Computed values

Cd4SeS3 [P-43m]; PET-OMAD-S+D3(BJ) (machine-learned potential); bulk modulus: 63 GPa
Sb2SeSI2 [Pmc21]; SevenNet-0+D3(BJ) (machine-learned potential); bulk modulus: 20 GPa
Cu2InGaO4 [P-3m1, No. 164]; PBE; bulk modulus: 130 GPa
RuIrCo3 [I4mm, No. 107]; MACE-MPA-0 (machine-learned potential); bulk modulus: 242 GPa
PdNiGe2 [Pmn21, No. 31]; SevenNet-l3i5 (machine-learned potential); bulk modulus: 131 GPa
Pt3Te4S2 [R3]; PET-OMat-S (machine-learned potential); bulk modulus: 43 GPa
Al4Sb3As [P-43m, No. 215]; SevenNet-0 (machine-learned potential); bulk modulus: 53 GPa
Hf2ZrTiN4 [Cmmm, No. 65]; PET-MAD-S 1.6 (machine-learned potential); bulk modulus: 225 GPa
Fe4MnCo2Pt [P4/mmm]; PET-OMat-S (machine-learned potential); bulk modulus: 194 GPa
LuLa [P-6m2]; PET-OMat-S (machine-learned potential); bulk modulus: 33 GPa
InGa4P3As2 [R3m, No. 160]; MACE-MPA-0+D3(BJ) (machine-learned potential); bulk modulus: 76 GPa
Mg2CdPr [Fm-3m, No. 225]; PBE; bulk modulus: 37 GPa